zirconium monosilicide (210)–titanium nitride (001) interface; r²SCAN+rVV10; W_sep: 1.76 J m-2; adhesion energy Wad (capped at twice the metal's surface energy): 1.76 J m-2; contact angle θ: 91 °; interlayer distance at the interface: 2.26 Å
cubic strontium telluride (100) grown on rhombohedral aluminum fluoride (101̄4); r²SCAN+rVV10; W_sep: 0.64 J m-2; minimum atom–atom distance between film and substrate: 2.35 Å; interface dipole: -2.19 eV
P63/mmc AuSn(10-11) on P4/nmm NaMgAs(001); r²SCAN+rVV10 (remark: this method failed a lab check: work of separation); W_sep: 1.06 J m-2
rhombohedral alumina(011̄2) grown on orthorhombic ZnO₂H₂(001); r²SCAN+rVV10; W_sep: 2.09 J m-2; minimum atom–atom distance between film and substrate: 1.86 Å; interface dipole: 0.55 eV
hexagonal molybdenum disulfide (0001)/orthorhombic calcium orthostannate (010) heterojunction; r²SCAN+rVV10 with HSE06 band edges; VBO (film relative to the substrate): 0.92 eV; CBO (film relative to the substrate): -2.11 eV
orthorhombic dicalcium stannide (100) grown on rhombohedral boron suboxide (101̄1); r²SCAN+rVV10; W_sep: 2.37 J m-2; minimum atom–atom distance between film and substrate: 2.14 Å; interface dipole: -2.73 eV
tetragonal rubidium azide (001) grown on tetragonal HgCdTe₂(001) [zincblende (100)]; r²SCAN+rVV10; W_sep: 0.29 J m-2; minimum atom–atom distance between film and substrate: 2.74 Å; interface dipole: -0.28 eV
cubic lutetium monosulfide (100)/orthorhombic AlGaN₂(100) [wurtzite (11-20)]; r²SCAN+rVV10 with HSE06 band edges (remark: this method failed a lab check: a barrier's change between two metals on one substrate); barrier height ΦBn: 0.53 eV; barrier height ΦBp: 3.86 eV
P63/mmc TaS2(0001) on C2/m CuAl(001); r²SCAN+rVV10; W_sep: 1.63 J m-2; minimum atom–atom distance between film and substrate: 2.27 Å; contact potential difference V_CPD: 2.06 eV
cubic FeNi₃(110)/orthorhombic CaPtO₃(110); r²SCAN+rVV10 with HSE06 band edges (remark: this method failed a lab check: a barrier's change between two metals on one substrate); barrier height ΦBn: 2.12 eV; barrier height ΦBp: 0.99 eV
cubic LaRu₂(100) grown on tetragonal Ba₂HfS₄(001); r²SCAN+rVV10; minimum atom–atom distance between film and substrate: 2.36 Å; interface dipole: 1.21 eV
cubic vanadium nitride (100) grown on trigonal magnesium iodide (0001); r²SCAN+rVV10; minimum atom–atom distance between film and substrate: 3.45 Å; interface dipole: 0.20 eV
orthorhombic iron diphosphide (101) grown on tetragonal PZT 50/50 (110) [perovskite (100)]; r²SCAN+rVV10; W_sep: 1.82 J m-2; minimum atom–atom distance between film and substrate: 1.68 Å; interface dipole: 1.45 eV
amorphous ScO₁.₀₉N₀.₂₇/gallium arsenide gate stack; r²SCAN with hybrid band edges (remark: a learned potential made the glass; this method failed its lab check); CBO (insulator relative to the semiconductor): 1.56 eV; VBO (semiconductor relative to the insulator): 1.468 eV
cubic cadmium selenide (110) grown on cubic indium arsenide (110); r²SCAN+rVV10; W_sep: 1.14 J m-2; d_min across the interface: 2.60 Å; interface dipole: 0.23 eV
F-43m CdTe(110) on R-3m Ba3As2O8(01-12); r²SCAN+rVV10 with HSE06 band edges; VBO (film relative to the substrate): 2.62 eV; CBO (film relative to the substrate): -2.36 eV